Calculated properties

Cs3Ca2Cl7 in I4/mmm by mBJ → effective mass of electrons 0.95 mₑ
K3NaCr2O8 in P-3m1, -2% biaxial strain in the (10-10) plane by PBEsol (remark: doubtful) → effective mass of electrons 3.95 mₑ
GaAlO3 in Cm by PBE+D3(BJ) → effective mass of electrons 0.32 mₑ
orthorhombic GeZr3O8 in C222 by r²SCAN → effective mass of electrons 1.97 mₑ
tetragonal Pb2ZrHfO6 in P4/mmm by PBEsol (remark: doubtful) → effective mass of electrons 0.26 mₑ
rhombohedral PbSc2B2Se7 in R32 by r²SCAN → effective mass of electrons 2.26 mₑ
tetragonal KYBiTaO6 in P4mm, on the lattice of KLaBiTaO6 by PBE → effective mass of electrons 0.47 mₑ
orthorhombic Cd2SeSO8 in Amm2 by LDA → effective mass of electrons 0.40 mₑ